- Ti3In in Pm-3m, neutral Ti-on-In antisite, 32-atom cell: DFT-r2SCAN mean outward displacement of first-shell atoms from the defect site -0.055 Å, maximum displacement of a host atom from its unrelaxed position 0.055 Å
- HfNbSn₂S₈ in #6: r2SCAN+D3(BJ) computed Eg 0.00 eV
- GeS₂ in #122, point defect W_Ge, 1-in-10 replacement: DFT-PBEsol substitution energy E_sub 0.91 eV
- Li₂Mg₄Ni₂Ag in #8: MACE-MPA-0 (machine-learned potential) E_mix (ref. Mg₆Ni₂Ag and Li₆Ni₂Ag, both P-3m1) -25.89 meV atom⁻¹
- wurtzite ZnSe in P63mc, Fe substituting for Zn, 25% Fe: PBEsol+DMFT maximum dynamically screened moment of a d shell in the paramagnetic state 3.817 μB, instantaneous d-shell moment (maximum over sites) 3.845 μB
- La₂Co₃PtAs₄ in #115, neutral point defect La_Co (4-fold site), 30 atoms per supercell, pure elements as reference: DFT-PBEsol E_f 0.50 eV
- NiCu2Al in R3m, (11-20) surface, 6.5 Å film: EAM (force field) γ_surf 1.57 J/m2
- SrLa₄ in #139, point defect Ta_Sr, 1-in-5 replacement: DFT-HSE06 electronic density of states near the Fermi level (within about 0.4 eV) 1.218 states/eV per atom